{"compound": "Mg2ZrPt3", "space_group": "P-3m1", "method": "r²SCAN", "density of states at the Fermi energy [per eV per atom]": 0.47}
{"compound": "NiAs-type magnesium selenide", "method": "r²SCAN", "calculated band gap E_g [eV]": 3.13, "observed": "MgSe (zinc blende, F-43m): band gap 4.05 eV (300 K)"}
{"compound": "AgAu4Zn", "space_group": "C2/m", "method": "r²SCAN", "V_zz at the Ag nucleus [×10²¹ V/m²]": 3.70, "(V_xx − V_yy)/V_zz at the Ag site": 0.79, "V_zz at the Zn nucleus [×10²¹ V/m²]": -1.30, "(V_xx − V_yy)/V_zz at the Zn site": 0.57, "absolute value of eQV_zz/h at the zinc nucleus [MHz]": 3.83, "highest NQR transition frequency for Zn [MHz]": 1.09}
{"compound": "CaLa6Se8", "space_group": "Fm-3m", "method": "r2SCAN+rVV10", "remark": "metallic, and in good metals electrons carry most of the heat", "Pugh's ratio B/G": 1.93, "longitudinal sound velocity v_L [km/s]": 4.42, "transverse acoustic velocity [km/s]": 2.45, "Debye sound velocity v_D [km/s]": 2.72, "Θ_D [K]": 262, "κ_L,min [W/m-K]": 0.54}
{"compound": "Br6CuRbSc", "space_group": "P1", "method": "r2SCAN+U+rVV10", "highest spin moment in any atom-centred sphere [μB]": 0.48}
{"compound": "SrCa3N2I2", "space_group": "P3m1", "method": "r²SCAN", "basal-plane hole effective mass [mₑ]": 10, "effective hole mass along the crystallographic c axis [mₑ]": 17}
{"compound": "Y2MoMnSi2C", "space_group": "Cm", "method": "r²SCAN", "log-log slope of magnetic moment versus volume": 2.32, "bulk modulus (K) [GPa]": 116}
{"compound": "AgAu6Y2", "space_group": "C2/m", "method": "r²SCAN", "N(E_F) including spin-orbit coupling [per eV per atom]": 0.45}
{"compound": "C14H12CoN4O2", "space_group": "C2/c", "method": "r2SCAN+rVV10", "energy above the convex hull [meV per atom]": 192, "E_coh [eV atom⁻¹]": 5.17, "crystal density [g/cc]": 1.62}
{"compound": "ThUO4", "space_group": "R-3m", "method": "r2SCAN+U shifted to the HSE06 gap", "n_∞": 2.13, "ε_∞": 4.55, "index of refraction at 589 nm": 2.20, "long-wavelength birefringence": 0.044, "Δn at 589 nm": 0.068, "photon energy hν at the 1 per micron onset of direct absorption [eV]": 2.60}
{"compound": "CsLiO3Pu", "space_group": "P21/m", "method": "r2SCAN+U", "modulus of the Pu atomic spin moment with SO coupling [μB]": 3.34, "total spin magnetization with SOC [μB per formula unit]": 3.86}
{"compound": "AuC3Zr4", "space_group": "P63/mmc", "method": "r²SCAN", "density of states at the Fermi energy [per eV per atom]": 0.42}
{"compound": "Nb3Ti13", "space_group": "Amm2", "method": "r²SCAN", "V/N [Å^3/atom]": 17.7}
{"compound": "CrF5V", "space_group": "C2/c", "method": "HSE", "max. abs. magnetic moment per Cr atom (within atomic spheres) [μB]": 3.12, "max. abs. magnetic moment per V atom (within atomic spheres) [μB]": 1.54}
{"compound": "Au4PdZn", "space_group": "C2/m", "method": "r²SCAN", "average Bader volume of Pd [Å^3]": 15.7, "average Bader volume of Au [Å^3]": 17.9, "average Bader volume of Zn [Å^3]": 11.4}
{"compound": "CaO12P4V", "space_group": "C2/c", "method": "r2SCAN+U", "energy above the convex hull [meV per atom]": 10, "crystal density [g/cc]": 2.85}
{"compound": "P4V6Zr", "space_group": "P-6m2", "method": "r²SCAN", "bulk modulus B [GPa]": 180}
{"compound": "C22H30MnN12O8", "space_group": "P-1", "method": "r2SCAN+rVV10 shifted to the HSE06 gap", "refractive index at 589 nm in a direction 45° from the b axis": 1.56, "refractive index at 589 nm in a direction 33° from the a axis": 1.75, "principal index of refraction at λ = 589 nm with vibration direction 40° from c": 1.82}
{"compound": "Co7Ni9", "space_group": "Pm-3m", "method": "r²SCAN", "saturation magnetization [T]": 1.36, "spin polarisation at the Fermi level [%]": -71}
{"compound": "Au2Co3Ga8", "space_group": "Cmmm", "method": "r²SCAN", "total magnetic moment per atom [μ_B/atom]": 0.00}
{"compound": "Ag2STe", "space_group": "Cm", "method": "r2SCAN+rVV10", "mean atoms-in-molecules (AIM) charge on Ag [e]": 0.22, "mean atoms-in-molecules (AIM) charge on Te [e]": 0.18, "mean atoms-in-molecules (AIM) charge on S [e]": -0.63}
{"compound": "Hf4N8Zr3", "space_group": "C2/m", "method": "r²SCAN", "lightness (L*)": 69, "a* value": 22, "b* value": 46, "chroma C*": 51}
{"compound": "Lu(CH3ON)2(HCO2)3", "space_group": "C2", "method": "r²SCAN", "G [GPa]": 16.7, "Young modulus [GPa]": 44.1, "Poisson's ratio σ": 0.32, "crystal density [g/cc]": 2.77, "bulk modulus (K) [GPa]": 39.6, "A^U": 0.54}
{"compound": "thallium fluoride", "space_group": "Pbcm", "method": "r2SCAN+rVV10", "average Bader volume of Tl [Å^3]": 27.0, "average Bader volume of F [Å^3]": 13.9}
{"compound": "Cs3Er2PmS6", "space_group": "C2/m", "method": "r2SCAN+rVV10", "V/N [Å^3/atom]": 28.8}
{"compound": "CuMnZr6", "space_group": "I4/mmm", "method": "r²SCAN", "mean atoms-in-molecules (AIM) charge on Zr [e]": 0.39, "mean atoms-in-molecules (AIM) charge on Mn [e]": -1.08, "mean atoms-in-molecules (AIM) charge on Cu [e]": -1.28}
{"compound": "Chevrel-type Mo6NpSe8", "method": "r²SCAN", "electron occupation of the 6d subshell per neptunium atom": 1.8, "electron occupation of the 5f subshell per neptunium atom": 4.2, "occupied Np 5f band centre relative to E_F [eV]": -0.97, "electron occupation of the 4d subshell per molybdenum atom": 5.2, "occupied Mo 4d band centre relative to E_F [eV]": -2.45, "electron occupation of the 4p subshell per selenium atom": 4.4}
{"compound": "BaO4Pd3", "space_group": "Pm-3n", "method": "r²SCAN", "electron occupation of the 5p subshell per barium atom": 5.8, "occupied Ba 5p band centre relative to E_F [eV]": -10.34, "electron occupation of the 4d subshell per palladium atom": 8.7, "occupied Pd 4d band centre relative to E_F [eV]": -2.63, "electron occupation of the 2p subshell per oxygen atom": 5.0, "occupied O 2p band centre relative to E_F [eV]": -3.86}
{"compound": "CeCs3Se6Y2", "space_group": "C2/m", "method": "r2SCAN+rVV10", "calculated band gap E_g [eV]": 0.80}
{"compound": "Sm3CoGaS7", "space_group": "P63", "method": "r²SCAN", "average Bader volume of Sm [Å^3]": 17.5, "average Bader volume of Co [Å^3]": 10.7, "average Bader volume of Ga [Å^3]": 11.6, "average Bader volume of S [Å^3]": 25.8}
{"compound": "Ba4Cu3Pd", "space_group": "Pmm2", "method": "r²SCAN", "ω_p [eV]": 3.04, "square root of the mean-square Fermi velocity [×10⁵ m/s]": 3.83, "ρλ [×10⁻¹⁶ Ω m²]": 22.7, "plasma frequency along the direction where it is lowest [eV]": 2.13, "maximum Drude plasma frequency [eV]": 3.67, "ρλ product along the best axis [×10⁻¹⁶ Ω m²]": 17.2}
{"compound": "AlIr2SrZr", "space_group": "I-4m2", "method": "r²SCAN", "absolute value of eQV_zz/h at the zirconium nucleus [MHz]": 29.3, "highest NQR transition frequency for Zr [MHz]": 8.79, "V_zz at the Al nucleus [×10²¹ V/m²]": 0.74, "(V_xx − V_yy)/V_zz at the Al site": 0.00, "absolute value of eQV_zz/h at the aluminum nucleus [MHz]": 2.61, "highest NQR transition frequency for Al [MHz]": 0.784}